First-principles data

ordered HgTe0.5S0.5 (space group #123) / DFT-LDA / density of states within about 0.2 eV of the Fermi energy 0.491 states/eV per atom / average electron speed at the Fermi level 6.559 10⁵ m/s
Cu4 Fe1 Ni3 (space group #139), pressure: 15 GPa / HSE06 hybrid DFT / density of states within about 0.2 eV of the Fermi energy 0.357 states/eV per atom / spin polarization near E_F -40.51 % / maximum local spin moment 3.234 Bohr magnetons
Au1 S3 Ta1 (space group #63), pressure: 16 GPa / DFT (PBEsol) / density of states within about 0.2 eV of the Fermi energy 0.070 states/eV per atom
Al3 Ni1 Ti2 (space group #166), in the Hf2NiAl3 lattice / TM / density of states within about 0.2 eV of the Fermi energy 1.067 states/eV per atom / maximum local spin moment 0.005 Bohr magnetons
Ag1 Au2 In1 (space group #139) / HSE06 hybrid DFT / density of states within about 0.2 eV of the Fermi energy 0.235 states/eV per atom / average electron speed at the Fermi level 15.92 10⁵ m/s / Voigt–Reuss–Hill shear modulus 17.74 GPa / isotropic Young's modulus in the Voigt–Reuss–Hill (VRH) scheme 50.44 GPa / elastic tensor component C11 135.6 GPa / elastic tensor component C12 77.63 GPa
V2IrRh (space group Cmmm), +5.4% shear strain between [100] and [001] / HISS / density of states within about 0.2 eV of the Fermi energy 0.159 states/eV per atom
Fe1 Ni1 Pd1 V1 (space group #10), in the MnFePdNi lattice / r2SCAN meta-GGA / density of states within about 0.2 eV of the Fermi energy 0.916 states/eV per atom / average electron speed at the Fermi level 2.774 10⁵ m/s / spin polarization near E_F -18.20 % / maximum local spin moment 3.240 Bohr magnetons
Ge3 In4 (space group #166) / DFT (PBEsol) / density of states within about 0.2 eV of the Fermi energy 0.478 states/eV per atom
omega-phase titanium, shear strain of +2.4% between the [11-20] and [1-100] directions / DFT-LDA / density of states within about 0.2 eV of the Fermi energy 1.012 states/eV per atom / average electron speed at the Fermi level 2.359 10⁵ m/s / elastic strain energy 1.619 meV atom⁻¹ / τ 1.383 GPa
Mn4 Pt3 (space group #146), pressure: 15 GPa / HSE12s (remark: not the ground state) / density of states within about 0.2 eV of the Fermi energy 0.371 states/eV per atom / spin polarization near E_F -29.76 % / maximum local spin moment 4.422 Bohr magnetons
CuCo5 (space group Cmmm), +2.25% biaxial strain in the (100) plane / DFT-LDA / density of states within about 0.2 eV of the Fermi energy 1.160 states/eV per atom / spin polarization near E_F -69.79 % / maximum local spin moment 1.624 Bohr magnetons
D019 Ti3In (space group P63/mmc) / DFT-LDA / density of states within about 0.2 eV of the Fermi energy 1.058 states/eV per atom
Ag6 Bi2 Cu1 (space group #189), in the CuAg6Sb2 lattice / SG4 (remark: doubtful: the k-mesh, or the interpolation on it, may be too coarse) / density of states within about 0.2 eV of the Fermi energy 0.296 states/eV per atom
Ni2Co3Cu3Al2 (space group Pm) / DFT-LDA / density of states within about 0.2 eV of the Fermi energy 1.230 states/eV per atom / spin polarization near E_F -62.20 % / maximum local spin moment 1.613 Bohr magnetons
Cd2 N4 Nb1 W1 (space group #187) / WC / density of states within about 0.2 eV of the Fermi energy 0.358 states/eV per atom
Al4NP2Sb (space group P3m1) / DFT (PBEsol) / density of states within about 0.2 eV of the Fermi energy 0.147 states/eV per atom